DFT results

Ir-Ni-Ag-Al compound IrNi3Ag6Al2 in P3m1; LDA (remark: doubtful: it includes the strain energy of another functional's geometry); formation energy 0.11 eV per atom
Li2SrGeSe4 in I-42m, pressure: 1.5 GPa; SCAN; hole mass (harmonic mean over directions) 0.614 m_e
zinc lanthanum carbide ZnLa2C2 in I4/mmm; HSE06 (remark: doubtful: it includes the strain energy of another functional's geometry); formation energy -0.03 eV per atom
lithium niobium oxide Li3NbO8 in I-42m; MACE-MPA-0 (machine-learned potential) (remark: without LO-TO splitting); highest zone-center phonon 842 cm⁻¹
ZrMn2P2 in I4/mmm; PBEsol; density of states within about 0.2 eV of the Fermi level 0.809 states/eV per atom
La-Y-Co compound LaYCo in Immm; PET-OMat-S (machine-learned potential) (remark: without LO-TO splitting); highest zone-center phonon 174 cm⁻¹
PbTeS4 in P2/m; rev-vdW-DF2; volume 23.6 Å³ per atom
hafnium titanium selenide Hf3TiSe8 in R-3m, pressure: 3 GPa; rev-vdW-DF2; volume 22.9 Å³ per atom
Fe-Ni-Sn compound Fe2NiSn3 in Cmmm; BEEF-vdW; formation energy -0.02 eV per atom
Y-Fe-Ru-Co compound Y4FeRuCo2 in Pm; r2SCAN; density of states within about 0.2 eV of the Fermi level 0.785 states/eV per atom; spin polarisation near the Fermi level -38.47 %; largest spin moment on one atom 2.185 μB
scandium indium nitride ScInN2 in P3m1, -1.2% uniaxial deformation along [0001]; PBEsol; computed smallest direct gap 0.823 eV
lutetium oxide Lu3O in P63/mcm, +0.8% (10-10) biaxial strain; PET-OMat-S (machine-learned potential); energy relative to the unstrained cell 1.120 meV/atom; mean in-plane stress, positive in tension 1.004 GPa
SiSn in P63mc; HSE06; elastic Debye temperature 343.1 K
MgRuCo2C in P4/mmm; LDA (remark: doubtful); volume 10.9 Å³ per atom
Ir-Co-Ru compound Ir3Co4Ru in Cm; PBEsol; volume 12.1 Å³ per atom
magnesium lead mercury telluride MgPbHg2Te4 in I-42m; optB88-vdW; hole mass (harmonic mean over directions) 0.600 m_e
Ba2Sr2Se3Te in Pmmm, +1% (001) biaxial strain; PBEsol; hole mass (harmonic mean over directions) 0.407 m_e; energy relative to the unstrained cell 1.340 meV/atom; mean in-plane stress, positive in tension 0.744 GPa
Co-Ir-Ag-Al compound CoIrAgAl3 in I4/mmm; PET-OMat-S (machine-learned potential); formation energy -0.53 eV per atom
Ga3AlTeSe3 in P3m1, pressure: 1 GPa; r²SCAN+D3(BJ); volume 25.2 Å³ per atom
barium calcium manganese oxide BaCaMnO4 in I4mm, +1.5% uniaxial deformation along [001]; PBEsol+DMFT; largest lasting moment of a d shell in the paramagnet 2.923 μB; largest instantaneous moment of a d shell 3.131 μB
α-carbon monoxide, pressure: 2 GPa; PET-OMAD-S+D3(BJ) (machine-learned potential); volume 15.8 Å³ per atom
Sc-Ni-Zn compound Sc3Ni4Zn2 in C2/m, lattice fixed to that of Sc3Pd4Zn2; PBEsol; computed band gap 0.00 eV
radium strontium lead arsenide RaSr2Pb6As6 in P-31m; MS0 (remark: doubtful); hole mass (harmonic mean over directions) 0.884 m_e
hafnium cobalt germanide Hf2CoGe2 in C2/m, pressure: 15 GPa; r2SCAN; lattice constant a 9.512 Å; lattice constant b 3.834 Å; density 12.43 g/cm³; mean distance to the nearest neighbour 2.418 Å; mean distance from the Hf site to its first shell of neighbours 2.878 Å